formula, theory, reaction energy with a CF radical [eV]
F2(HO)Si–OSiH3, ωB97M-V (Psi4), -1.542